Calculated properties

compound; symmetry; system; theory; calculated E_gap [eV]; experiment
Mg2CdCaSe4; Cm, no. 8; -; HSE06@PBE; 2.8; -
Ba3Al2TiO8; Cm, no. 8; -; HSE06; 3.9; -
3R-WS2; R3m; -1% biaxial strain in the (10-10) plane; rev-vdW-DF2; 0.9; unstrained WS2 (3R, R3m): optical gap 2.07 eV